DFT results

hexagonal LuNbN₂ in No. 194
functional: r²SCAN with spin-orbit coupling
signed inversion gap at the r2SCAN level (positive if normal, negative if inverted): 0.23 eV

Sr2AuBi in I4/mmm
functional: r²SCAN with spin-orbit coupling
signed inversion gap at the r2SCAN level (positive if normal, negative if inverted): 0.84 eV